Calculated properties

formula; space group; theory; refractive index extrapolated to infinite wavelength; optical dielectric constant; index of refraction n for 589 nm light; Δn(λ → ∞); optical anisotropy Δn (589 nm); direct absorption onset at α = 1 μm⁻¹ [eV]
RbIn3S5; P2/m; r²SCAN+rVV10 shifted to the HSE06 gap; 2.40; 5.78; 2.56; 0.071; 0.078; 2.65